compound; case; functional; remark; integrated IR absorption intensity per cell, polarised along the surface normal [km/mol]
pristine Ru(0001) slab; "band of the torsion of CH3 bonded to three Ru (mixed with the rock of CH3 bonded to three Ru; 3 modes per cell) at the reacting site after the step AlMe2* → AlMe* + Me* (earlier: AlMe3 monomer dissociates at its bond to Me), 1.0 nm² cell"; PBEsol; "not checked against measurements; one Me had left the Al atom beforehand, which the equation doesn't show; the product may have lower forms"; 0.0